First-principles data

When Cs1 Po1 in P6$_3$/mmc, #194 is calculated with PBEsol (remark: doubtful), the relative energy E$_{rel}$ (reference: Pbam structure) is 1.230 meV atom⁻¹.